Calculated properties

HSE06-D3(BJ)//r2SCAN+rVV10 predicts that the reaction F* + H* → HF(g) (recombinative desorption) at neighbouring atoms of two dimers in one row (Ge-F and Ge-H) on Ge(001)-(2×1) with no spectator adsorbates around the reaction site (2.56 nm² cell) (remark: r2SCAN+rVV10 missed its lab check on barriers) has an E_act of 1.73 eV and a reverse reaction barrier relative to the adsorbed product state of 0.62 eV.
r2SCAN+rVV10 gives the reaction CoCp(CO)2 → Co(C5H5)(CO)* + CO (neutral ligand's displacement) on OH-terminated α-cristobalite SiO2(101), 4.9 single SiOH/nm² (1.63 nm² cell) (remark: not checked against measurements) a transition-state energy relative to the adsorbed state of 1.90 eV, a ΔE‡ measured from the infinitely separated reactants of 1.12 eV, a reverse reaction barrier relative to the adsorbed product state of 0.01 eV and an overall kinetic barrier for reaction and desorption (largest cumulative climb between any state and a later one) of 2.23 eV.